Computed values

gas-phase reaction ZnF2 → ZnF + F / PBE0-D3(BJ) / Zn-F distance to the leaving ligand in the reactant 1.718 Å / total Wiberg-Mayer bond order to the leaving ligand 0.41 / relaxed force constant of the bond that breaks 433 N/m / Bader charge on the leaving ligand in the reactant -0.69 e / electronic dissociation energy to unrelaxed fragments 491 kJ/mol